Computed values

[PBE0-D3(BJ)/SMD//B3LYP-D4] aqueous H2O2 with HCl oxidizing the Ge-Ge bond of the germanium model cluster Ge(GeH3)3-GeH3, 3 further explicit waters, etchant at 1 mol/L, its parts already together, one-step oxidation (remark: this method missed its lab check): ΔG of the reactant complex vs. separated reactants (25 °C) = 21.8 kJ/mol, ΔG‡ relative to separated reactants for 2 Ge-O bonds forming, Ge-Ge bond breaking and O-O bond breaking, 25 °C = 128.6 kJ/mol, ΔG of the product complex vs. separated reactants (25 °C) = -314.8 kJ/mol
[LC-ωPBE-D3(BJ)/SMD//B3LYP-D4] aqueous-phase oxidation of GaCl2(H2O)-NH2 (a model cluster for GaN) with Br2 at the Ga-N bond, 3 further explicit waters, etchant at 1 mol/L, multistep oxidation (remark: this method missed its lab check; includes the metal's uptake of water; the metal may hold too few waters): ΔG of the reactant complex vs. separated reactants (25 °C) = 28.1 kJ/mol, Gibbs energy of the first intermediate relative to the separated reactants, with the bond whole and no new group other than water on the metal, 25 °C = 51.4 kJ/mol, ΔG of INT2 relative to the separated reactants (bond intact, oxidant cleaved, no new non-water ligand on the metal, 25 °C) = 30.9 kJ/mol, TS3 free energy referenced to the free reactants (Ga-Br bond making, 25 °C) = 52.7 kJ/mol, Gibbs energy of the third intermediate relative to the separated reactants (with the bond whole and a new group other than water on the metal after the oxidant has split, 25 °C) = 21.8 kJ/mol, ΔG of the product complex vs. separated reactants (25 °C) = 17.4 kJ/mol
[r2SCAN-D4/SMD//B3LYP-D4] Si–H bond oxidation in SiH3-H by aqueous ClO⁻, 3 further explicit waters, etchant at 1 mol/L, multistep oxidation (remark: this method missed its lab check): ΔG of the reactant complex vs. separated reactants (25 °C) = 35.1 kJ/mol, Gibbs free energy change for forming the intermediate adduct from the separated reactants at 25 °C = 48.1 kJ/mol, second-transition-state Gibbs free energy relative to the reactant asymptote, H-O forms, Si-H breaks and O-Cl breaks, 25 °C = 50.6 kJ/mol, ΔG of the product complex vs. separated reactants (25 °C) = -374.7 kJ/mol
[PBE0-D3(BJ)/SMD//B3LYP-D4] the aqueous oxidation of the Si-Si bond of SiF2-Si on an edge of a ten-atom cage cut from silicon and capped with H, as on a (100) face (a cluster model of silicon) by H2SO5, 3 further explicit waters, etchant at 1 mol/L, its parts already together, multistep oxidation (remark: this method missed its lab check): ΔG of the reactant complex vs. separated reactants (25 °C) = 35.1 kJ/mol, relative Gibbs energy of TS1 (Si-O bond forming and H transfer, 25 °C, separated reactants taken as zero) = 75.6 kJ/mol, Gibbs free energy change for forming the intermediate adduct from the separated reactants at 25 °C = 67.5 kJ/mol, G(TS2) − G(separated reactants) for Si–O bond making, Si–Si and O–O bond breaking and H transfer at 25 °C = 78.1 kJ/mol, ΔG of the product complex vs. separated reactants (25 °C) = -473.0 kJ/mol
[ωB97M-V/C-PCM//B3LYP-D4] Ge-Si bond oxidation of the SiGe model cluster GeH2(OH)-SiH3 by aqueous peroxyacetic acid/HF, 3 further explicit waters, etchant at 1 mol/L, its parts already together, multistep oxidation (remark: this method missed its lab check): ΔG of the reactant complex vs. separated reactants (25 °C) = 20.7 kJ/mol, relative Gibbs energy of TS1 (Si-O formation, 25 °C, separated reactants taken as zero) = 97.5 kJ/mol, free energy ΔG_int at 25 °C of the reaction intermediate prior to bond scission relative to the free reactants = 61.8 kJ/mol, Gibbs energy of the second transition state relative to the separated reactants (Ge-O forms, Ge-Si breaks, O-O breaks and 3 H transfers, 25 °C) = 89.8 kJ/mol, ΔG of the product complex vs. separated reactants (25 °C) = -435.5 kJ/mol
[DLPNO-CCSD(T)/CBS//B3LYP-D4 plus ωB97M-V/SMD solvation] oxidation of the Si–Si bond in the silicon cluster model SiF3-SiH2F by HO2⁻ in aqueous solution, 3 further explicit waters, etchant at 1 mol/L, multistep oxidation (remark: this method missed its lab check): ΔG of the reactant complex vs. separated reactants (25 °C) = 20.5 kJ/mol, ΔG(separated reactants → TS1) for Si-O formation with 2 H transfers at 25 °C = 23.3 kJ/mol, free energy of intermediate 1 (adduct) at 25 °C with respect to the separated reactants = -73.9 kJ/mol, Gibbs energy of the second transition state relative to the separated reactants (Si-O forms, Si-O breaks and H transfer, 25 °C) = -21.3 kJ/mol, free energy of the second intermediate with respect to the isolated reactants, bond unbroken, 25 °C = -61.4 kJ/mol, free-energy level of the third transition state relative to the separated reactants, Si-O bond making with Si-Si and O-O scission and H transfer, 25 °C = -46.4 kJ/mol
[PBE0-D3(BJ)/SMD//B3LYP-D4] the aqueous cleavage of the Si-O bond of Si(OH)3-OSi(OH)2F (a cluster model of SiO2) by H3PO4, 3 further explicit waters, etchant at 1 mol/L, associative path (remark: this method missed its lab check): ΔG of the reactant complex vs. separated reactants (25 °C) = -5.5 kJ/mol, ΔG(separated reactants → TS1) for Si-O formation with 2 H transfers at 25 °C = 57.9 kJ/mol, free energy of intermediate 1 (adduct) at 25 °C with respect to the separated reactants = 31.6 kJ/mol, Gibbs energy ΔG of the 2nd intermediate (addition complex) relative to the infinitely separated reactants at 25 °C = 48.2 kJ/mol, free energy of the third transition state (Si-O bond breaking with hydrogen transfer) with respect to the isolated reactants at 25 °C = 64.5 kJ/mol, ΔG of the product complex vs. separated reactants (25 °C) = 9.2 kJ/mol
[ωB97M-V/SMD//B3LYP-D4] the aqueous cleavage of the Ge-Ge bond of GeH2(OH)-GeH3 (a cluster model of germanium) by NH2O⁻, 3 further explicit waters, etchant at 1 mol/L, associative path (remark: this method missed its lab check): ΔG of the reactant complex vs. separated reactants (25 °C) = 7.8 kJ/mol, free energy of intermediate 1 (adduct) at 25 °C with respect to the separated reactants = 6.6 kJ/mol, Gibbs free energy ΔG at 25 °C of the second transition state, in which the Ge–Ge bond breaks, referenced to infinitely separated reactants = 59.9 kJ/mol, Gibbs free energy change at 25 °C from the separated reactants to the second intermediate, with the bond broken and a new group bonded to the central atom = 44.4 kJ/mol, Gibbs free energy of TS3 (H transfer) relative to the separated reactants at 25 °C = 75.8 kJ/mol, ΔG of the product complex vs. separated reactants (25 °C) = 5.5 kJ/mol
[LC-ωPBE-D3(BJ)/SMD//B3LYP-D4] aqueous cleavage of the Si-N bond of Si(NH2)F2-NHSiH3 (a cluster model of silicon nitride) by the HO2⁻ anion with its O-O bond intact, 3 further explicit waters, etchant at 1 mol/L, associative path (remark: this method missed its lab check): ΔG of the reactant complex vs. separated reactants (25 °C) = 14.3 kJ/mol, relative Gibbs energy of TS1 (Si-O formation, 25 °C, separated reactants taken as zero) = 34.8 kJ/mol, free energy of intermediate 1 (adduct) at 25 °C with respect to the separated reactants = -20.0 kJ/mol, relative Gibbs energy of TS2 (hydrogen transfer, 25 °C, separated reactants as zero) = -4.8 kJ/mol, Gibbs energy ΔG of the 2nd intermediate (addition complex) relative to the infinitely separated reactants at 25 °C = -13.2 kJ/mol, Gibbs free energy of the third transition state (Si–O bond formation with 2 H transfers) relative to the separated reactants at 25 °C = 8.9 kJ/mol
[ωB97M-V/C-PCM//B3LYP-D4] the aqueous cleavage of the Si-N bond of Si(CH3)(OH)2-NHSiH3 (a cluster model of SiCN) by HF2⁻ with NH4⁺, 3 further explicit waters, etchant at 1 mol/L, its parts already together, associative path (remark: this method missed its lab check): ΔG of the reactant complex vs. separated reactants (25 °C) = 39.5 kJ/mol, relative Gibbs energy of TS1 (Si-F formation, 25 °C, separated reactants taken as zero) = 67.3 kJ/mol, free energy of intermediate 1 (adduct) at 25 °C with respect to the separated reactants = 50.6 kJ/mol, relative Gibbs energy of TS2 (hydrogen transfer, 25 °C, separated reactants as zero) = 70.2 kJ/mol, Gibbs energy ΔG of the 2nd intermediate (addition complex) relative to the infinitely separated reactants at 25 °C = 15.0 kJ/mol, ΔG of the product complex vs. separated reactants (25 °C) = -27.2 kJ/mol
[ωB97M-V/SMD//B3LYP-D4] the aqueous cleavage of the Mo-O bond of MoO2(OH)-OMoO2OH (a cluster model of MoO3) by H3PO4, 4 further explicit waters, etchant at 1 mol/L, a path on which the metal first binds the new group (remark: this method missed its lab check; includes the metal's uptake of water; the metal may hold too few waters; forms with a further bridge, which can be much lower, were left out): ΔG of the reactant complex vs. separated reactants (25 °C) = 4.6 kJ/mol, relative Gibbs energy of TS1 (Mo-O formation, 25 °C, separated reactants taken as zero) = 10.3 kJ/mol, free energy of intermediate 1 (bond not yet cleaved, new ligand other than water bound to the metal) at 25 °C with respect to the separated reactants = -19.7 kJ/mol, relative Gibbs energy of TS2 (hydrogen transfer, 25 °C, separated reactants as zero) = 9.9 kJ/mol, free energy of intermediate 2, with the bond unbroken and a new non-aqua ligand on the metal centre, relative to the isolated reactants at 25 °C = -0.4 kJ/mol, TS3 free energy vs. free reactants (Mo-O bond rupture, 25 °C) = 25.3 kJ/mol
[r2SCAN-D4/SMD//B3LYP-D4] Si-H cleavage by NH2O⁻(aq) in Si(SiH3)2F-H (cluster model for Si), 3 further explicit waters, etchant at 1 mol/L, associative path (remark: this method missed its lab check): ΔG of the reactant complex vs. separated reactants (25 °C) = 21.2 kJ/mol, free energy of intermediate 1 (adduct) at 25 °C with respect to the separated reactants = -21.5 kJ/mol, ΔG_TS2 relative to the free reactants (Si-O bond forming, T = 25 °C) = 15.8 kJ/mol, Gibbs energy ΔG of the 2nd intermediate (addition complex) relative to the infinitely separated reactants at 25 °C = -2.1 kJ/mol, Gibbs energy of the third transition state relative to the separated reactants, Si-H breaks and H transfer, 25 °C = 17.3 kJ/mol, ΔG of the product complex vs. separated reactants (25 °C) = -108.4 kJ/mol
[r2SCAN-D4/SMD//B3LYP-D4] B-O bond-breaking reaction in wet etching of borosilicate glass (modeled as a B(OH)2-OSi(OH)3 cluster) by aqueous OH⁻, 2 further explicit waters, etchant at 1 mol/L, associative path (remark: this method missed its lab check): ΔG of the reactant complex vs. separated reactants (25 °C) = -42.6 kJ/mol, relative Gibbs energy of TS1 (B-O formation, 25 °C, separated reactants taken as zero) = 2.0 kJ/mol, free energy of intermediate 1 (adduct) at 25 °C with respect to the separated reactants = -0.4 kJ/mol, Gibbs energy ΔG of the 2nd intermediate (addition complex) relative to the infinitely separated reactants at 25 °C = -40.9 kJ/mol, TS3 free energy vs. free reactants (B-O bond rupture, 25 °C) = 6.1 kJ/mol, ΔG of the product complex vs. separated reactants (25 °C) = -38.7 kJ/mol
[PBE0-D3(BJ)/SMD//B3LYP-D4] the aqueous cleavage of the Hf-O bond of Hf(OH)3-OZr(OH)3 (a cluster model of doped or mixed HfO2) by HF2⁻, 3 further explicit waters, etchant at 1 mol/L, a path on which the metal first binds the new group (remark: this method missed its lab check; includes the metal's uptake of water; the metal may hold too few waters; forms with a further bridge, which can be much lower, were left out): ΔG of the reactant complex vs. separated reactants (25 °C) = -50.6 kJ/mol, relative Gibbs energy of TS1 (Hf-F bond forming and H transfer, 25 °C, separated reactants taken as zero) = -33.7 kJ/mol, free energy of intermediate 1 (bond not yet cleaved, new ligand other than water bound to the metal) at 25 °C with respect to the separated reactants = -100.2 kJ/mol, ΔG_TS2 relative to the free reactants (Hf-F bond forming, T = 25 °C) = -67.3 kJ/mol, free energy of intermediate 2, with the bond unbroken and a new non-aqua ligand on the metal centre, relative to the isolated reactants at 25 °C = -137.0 kJ/mol, TS3 free energy vs. free reactants (Hf-O bond rupture, 25 °C) = -82.9 kJ/mol
[ωB97M-V/C-PCM//B3LYP-D4] aqueous reaction of water with the V2O5 model cluster VO(OH)2-OVO(OH)2 that breaks the V–O bond, 3 further explicit waters, in pure water, hydrolysis (remark: this method missed its lab check; includes the metal's uptake of water; the metal may hold too few waters; forms with a further bridge, which can be much lower, were left out): ΔG of the reactant complex vs. separated reactants (25 °C) = 22.4 kJ/mol, transition-state Gibbs energy with respect to the separated reactants (V–O scission, 25 °C) = 50.4 kJ/mol
[ωB97M-V/SMD//B3LYP-D4] H3O⁺-assisted aqueous hydrolysis of the Hf-O bond in the Hf silicate cluster Hf(OSiH3)2(OH)-OSiH3, 3 further explicit waters, etchant at 1 mol/L, hydrolysis (remark: this method missed its lab check; includes the metal's uptake of water; the metal may hold too few waters; forms with a further bridge, which can be much lower, were left out): ΔG of the reactant complex vs. separated reactants (25 °C) = -68.6 kJ/mol, transition-state Gibbs energy with respect to the separated reactants (Hf–O scission, 25 °C) = -12.3 kJ/mol, ΔG of the product complex vs. separated reactants (25 °C) = -31.5 kJ/mol
[ωB97M-V/C-PCM//B3LYP-D4] breaking of the Si–N bond by two molecules of aqueous HF in a Si(NH2)F2-N(SiH3)2 cluster representing silicon nitride, 3 further explicit waters, etchant at 1 mol/L, its parts already together, associative path (remark: this method missed its lab check): ΔG of the reactant complex vs. separated reactants (25 °C) = 40.3 kJ/mol, free energy of intermediate 1 (adduct) at 25 °C with respect to the separated reactants = -26.1 kJ/mol, ΔG(separated reactants → TS2) for Si–F bond formation with transfer of H at 25 °C = -19.9 kJ/mol, Gibbs energy ΔG of the 2nd intermediate (addition complex) relative to the infinitely separated reactants at 25 °C = -42.5 kJ/mol, Gibbs free energy of TS3 (2 H transfers) relative to the separated reactants at 25 °C = -34.9 kJ/mol, Gibbs free energy of the third intermediate (adduct) relative to the separated reactants at 25 °C = -91.5 kJ/mol
[r2SCAN-D4/SMD//B3LYP-D4] the aqueous cleavage of the Si-Ge bond of SiH3-GeH3 (a cluster model of SiGe) by HF2⁻ with NH4⁺, 3 further explicit waters, etchant at 1 mol/L, its parts already together, associative path (remark: this method missed its lab check): ΔG of the reactant complex vs. separated reactants (25 °C) = 28.5 kJ/mol, ΔG(separated reactants → TS1) for Si-F formation with 2 H transfers at 25 °C = 68.5 kJ/mol, free energy of intermediate 1 (adduct) at 25 °C with respect to the separated reactants = 57.4 kJ/mol, Gibbs free energy change at 25 °C from the separated reactants to the second intermediate, with the bond broken and a new group bonded to the central atom = 78.6 kJ/mol, Gibbs free energy of TS3 (H transfer) relative to the separated reactants at 25 °C = 69.5 kJ/mol, ΔG of the product complex vs. separated reactants (25 °C) = -48.8 kJ/mol
[ωB97M-V/SMD//B3LYP-D4] Cd–S bond scission in Cd(OH)(H2O)2-SH, a molecular model of CdS, via acidic hydrolysis with H3O⁺ in water, 3 further explicit waters, etchant at 1 mol/L, hydrolysis (remark: this method missed its lab check; includes the metal's uptake of water; the metal may hold too few waters): ΔG of the reactant complex vs. separated reactants (25 °C) = -51.7 kJ/mol, Gibbs energy of the transition state relative to the separated reactants (2 Cd-O bonds form and Cd-S breaks, 25 °C) = 1.5 kJ/mol, ΔG of the product complex vs. separated reactants (25 °C) = -11.0 kJ/mol
[ωB97M-V/C-PCM//B3LYP-D4] wet hydrolysis step breaking the Si–C bond of SiF3–C2H5, a low-k film cluster model with or without prior plasma exposure, 3 further explicit waters, in pure water, associative path (remark: this method missed its lab check): ΔG of the reactant complex vs. separated reactants (25 °C) = 30.6 kJ/mol, Gibbs free energy change for forming the intermediate adduct from the separated reactants at 25 °C = 37.6 kJ/mol, TS2 free energy relative to the reactants at infinite separation (Si-C breaking, transfer of 2 H, T = 25 °C) = 156.5 kJ/mol, ΔG of the product complex vs. separated reactants (25 °C) = -64.1 kJ/mol
[r2SCAN-D4/SMD//B3LYP-D4] the aqueous oxidation of the Ge-H bond of GeH2(SiH3)-H (a cluster model of SiGe) by H2O2 with HCl, 3 further explicit waters, etchant at 1 mol/L, its parts already together, one-step oxidation (remark: this method missed its lab check): ΔG of the reactant complex vs. separated reactants (25 °C) = 27.9 kJ/mol, ΔG‡ relative to separated reactants (Ge-O and H-O forming, Ge-H and O-O breaking, 25 °C) = 75.1 kJ/mol, ΔG of the product complex vs. separated reactants (25 °C) = -347.7 kJ/mol
[ωB97M-V/SMD//B3LYP-D4] H3O⁺-assisted cleavage of the Ge–O bond by HF in water for the Ge(OGeH3)(OH)2-OGeH3 cluster model of GeO2, 3 further explicit waters, etchant at 1 mol/L, its parts already together, associative path (remark: this method missed its lab check): ΔG of the reactant complex vs. separated reactants (25 °C) = 18.0 kJ/mol, relative Gibbs energy of TS1 (Ge-F bond forming and H transfer, 25 °C, separated reactants taken as zero) = 27.0 kJ/mol, free energy of intermediate 1 (adduct) at 25 °C with respect to the separated reactants = 0.8 kJ/mol, Gibbs energy ΔG of the 2nd intermediate (addition complex) relative to the infinitely separated reactants at 25 °C = -1.3 kJ/mol, ΔG‡(TS2) with respect to the separated reactants for Ge–O bond scission at 25 °C = 12.6 kJ/mol, ΔG of the product complex vs. separated reactants (25 °C) = 7.5 kJ/mol
[LC-ωPBE-D3(BJ)/SMD//B3LYP-D4] aqueous cleavage of the Ge-Ge bond of GeH3-GeH3 (a cluster model of germanium) by NH2O⁻, 3 further explicit waters, etchant at 1 mol/L, direct path with no adduct (remark: this method missed its lab check): ΔG of the reactant complex vs. separated reactants (25 °C) = 26.2 kJ/mol, intermediate free energy referenced to the free reactants (bond broken, entering group bonded to the centre, 25 °C) = 92.9 kJ/mol, ΔG(separated reactants → TS2) for Ge–O bond formation with transfer of H at 25 °C = 126.6 kJ/mol, ΔG of the product complex vs. separated reactants (25 °C) = 39.0 kJ/mol
[ωB97M-V/C-PCM//B3LYP-D4] the aqueous cleavage of the Ga-N bond of Ga(OH)F(H2O)-NHGa(OH)2(H2O) (a cluster model of GaN) by water, 3 further explicit waters, in pure water, hydrolysis (remark: this method missed its lab check; includes the metal's uptake of water; the metal may hold too few waters; forms with a further bridge, which can be much lower, were left out): ΔG of the reactant complex vs. separated reactants (25 °C) = -6.8 kJ/mol, transition-state Gibbs energy with respect to the separated reactants (Ga–N scission, 25 °C) = 37.5 kJ/mol, ΔG of the product complex vs. separated reactants (25 °C) = -23.5 kJ/mol
[ωB97M-V/C-PCM//B3LYP-D4] the aqueous cleavage of the Sn-N bond of Sn(OH)3-NHSn(OH)3 (a cluster model of the oxidised surface of a nitride of Sn) by HF with H3O⁺, 3 further explicit waters, etchant at 1 mol/L, its parts already together, a path on which the metal first binds the new group (remark: this method missed its lab check; includes the metal's uptake of water; the metal may hold too few waters; forms with a further bridge, which can be much lower, were left out): ΔG of the reactant complex vs. separated reactants (25 °C) = -144.0 kJ/mol, Gibbs energy of the Sn–N cleavage/H-transfer transition state TS2 at 25 °C relative to the reactants at infinite separation = -96.1 kJ/mol, ΔG of the product complex vs. separated reactants (25 °C) = -219.4 kJ/mol
[PBE0-D3(BJ)/SMD//B3LYP-D4] the aqueous cleavage of the Si-Ge bond of Si(GeH3)3-GeH3 (a cluster model of SiGe) by water (helped by H3PO4), 3 further explicit waters, etchant at 1 mol/L, direct path with no adduct (remark: this method missed its lab check): ΔG of the reactant complex vs. separated reactants (25 °C) = 35.9 kJ/mol, intermediate free energy referenced to the free reactants (bond broken, entering group bonded to the centre, 25 °C) = 124.4 kJ/mol, G(TS2, 2 H transfers) − G(separated reactants) at 25 °C = 124.3 kJ/mol, ΔG of the product complex vs. separated reactants (25 °C) = 15.8 kJ/mol
[LC-ωPBE-D3(BJ)/SMD//B3LYP-D4] aqueous silicon–hydrogen bond oxidation in the Si(GeH3)(SiH3)2–H cluster model of SiGe with H2O2 as the oxidant, 3 further explicit waters, etchant at 1 mol/L, multistep oxidation (remark: this method missed its lab check): ΔG of the reactant complex vs. separated reactants (25 °C) = 30.3 kJ/mol, Gibbs free energy change for forming the intermediate adduct from the separated reactants at 25 °C = 112.2 kJ/mol, Gibbs free energy change from the free reactants to the second transition state (H–O bond forms as the Si–H and O–O bonds break) at 25 °C = 166.9 kJ/mol, ΔG of the product complex vs. separated reactants (25 °C) = -380.3 kJ/mol
[ωB97M-V/C-PCM//B3LYP-D4] oxidative attack of aqueous H2O2, accompanied by the F⁻ ion, on the Ge–Si bond of the SiGe model cluster Ge(OH)3-SiH3, 3 further explicit waters, etchant at 1 mol/L, its parts already together, multistep oxidation (remark: this method missed its lab check): ΔG of the reactant complex vs. separated reactants (25 °C) = 1.5 kJ/mol, relative Gibbs energy of TS1 (Si-F formation, 25 °C, separated reactants taken as zero) = 26.3 kJ/mol, relative Gibbs free energy of Int1 (bond unbroken, 25 °C, separated reactants = 0) = 10.1 kJ/mol, ΔG‡(TS2) with respect to the separated reactants for Ge–Si bond scission at 25 °C = 15.1 kJ/mol, relative Gibbs free energy of intermediate 2 at 25 °C (bond broken and not replaced, separated reactants = 0) = -33.9 kJ/mol, G_rel of TS3 (Si–O formation + H transfer, 25 °C, zero at isolated reactants) = -18.3 kJ/mol
[ωB97M-V/SMD//B3LYP-D4] aqueous cleavage of the Ge-Ge bond of Ge(OGeH3)2(GeH3)-GeH3 (a cluster model of germanium under its native oxide) by HF, 3 further explicit waters, etchant at 1 mol/L, associative path (remark: this method missed its lab check): ΔG of the reactant complex vs. separated reactants (25 °C) = 15.2 kJ/mol, ΔG(separated reactants → TS1) for Ge-F formation with 2 H transfers at 25 °C = 69.3 kJ/mol, free energy of intermediate 1 (adduct) at 25 °C with respect to the separated reactants = 59.5 kJ/mol, Gibbs free energy change at 25 °C from the separated reactants to the second intermediate, with the bond broken and a new group bonded to the central atom = 110.5 kJ/mol, Gibbs free energy of TS3 (H transfer) relative to the separated reactants at 25 °C = 111.2 kJ/mol, ΔG of the product complex vs. separated reactants (25 °C) = -6.5 kJ/mol
[ωB97M-V/SMD//B3LYP-D4] the aqueous oxidation of the Si-Ge bond of Si(GeH3)2(OH)-GeH3 (a cluster model of SiGe) by H2O2 with NH3, 3 further explicit waters, etchant at 1 mol/L, its parts already together, multistep oxidation (remark: this method missed its lab check): ΔG of the reactant complex vs. separated reactants (25 °C) = 18.1 kJ/mol, relative Gibbs energy of TS1 (Si-O formation, 25 °C, separated reactants taken as zero) = 68.7 kJ/mol, Gibbs free energy change for forming the intermediate adduct from the separated reactants at 25 °C = 31.5 kJ/mol, G(TS2) − G(separated reactants) at 25 °C (TS2: Ge–O formation, Si–Ge and O–O cleavage, H transfer) = 57.2 kJ/mol, ΔG of the product complex vs. separated reactants (25 °C) = -428.6 kJ/mol
[LC-ωPBE-D3(BJ)/SMD//B3LYP-D4] aqueous-phase oxidation of AlCl2(H2O)-PH2 (a model cluster for AlP) with Br2 at the Al-P bond, 3 further explicit waters, etchant at 1 mol/L, multistep oxidation (remark: this method missed its lab check; includes the metal's uptake of water; the metal may hold too few waters): ΔG of the reactant complex vs. separated reactants (25 °C) = -6.0 kJ/mol, Gibbs energy of the intermediate relative to the separated reactants (with the bond whole and no new group other than water on the metal after the oxidant has split, 25 °C) = -257.4 kJ/mol, ΔG‡(TS2) with respect to the separated reactants for Al–P bond scission at 25 °C = -244.3 kJ/mol, ΔG of the product complex vs. separated reactants (25 °C) = -268.5 kJ/mol
[LC-ωPBE-D3(BJ)/SMD//B3LYP-D4] aqueous Ta-O scission with HF as the etching species (TaO(OH)2-OTaO(OH)2 cluster for Ta2O5), 6 further explicit waters, etchant at 1 mol/L, a path on which the metal first binds the new group (remark: this method missed its lab check; includes the metal's uptake of water; the metal may hold too few waters; forms with a further bridge, which can be much lower, were left out): ΔG of the reactant complex vs. separated reactants (25 °C) = -108.4 kJ/mol, ΔG(separated reactants → TS1) for Ta-F formation with 2 H transfers at 25 °C = -74.9 kJ/mol, free energy of intermediate 1 (bond not yet cleaved, new ligand other than water bound to the metal) at 25 °C with respect to the separated reactants = -142.5 kJ/mol, relative Gibbs energy of TS2 (hydrogen transfer, 25 °C, separated reactants as zero) = -100.2 kJ/mol, free energy of intermediate 2, with the bond unbroken and a new non-aqua ligand on the metal centre, relative to the isolated reactants at 25 °C = -119.8 kJ/mol, TS3 free energy vs. free reactants (Ta-O bond rupture, 25 °C) = -79.2 kJ/mol